Simulation summary

monoclinic hafnium(IV) oxide, complex formed by a S-for-O substitution and the F interstitial (S_O–F_i), q = +1, 3-fold coordinated O site, host O–Hf bond lengths 2.04–2.14 Å
functional: r2SCAN
remark: such values missed their lab check, which had only other elements; the frozen core may make Hf's shifts 10 to 20% too large
Hf 4f E_B(defective) − E_B(pristine) in the initial-state picture for an atom 2.0 Å from the defect centre: 0.35 eV
Hf 4f E_B(defective) − E_B(pristine) in the initial-state picture for an atom 2.2 Å from the defect centre: 0.49 eV
Hf 4f E_B(defective) − E_B(pristine) in the initial-state picture for an atom 2.6 Å from the defect centre: 0.54 eV
Hf 4f E_B(defective) − E_B(pristine) in the initial-state picture for an atom 3.4 Å from the defect centre: 0.25 eV
Hf 4f E_B(defective) − E_B(pristine) in the initial-state picture for an atom 4.0 Å from the defect centre: 0.28 eV
Hf 4f E_B(defective) − E_B(pristine) in the initial-state picture for an atom 4.2 Å from the defect centre: 0.42 eV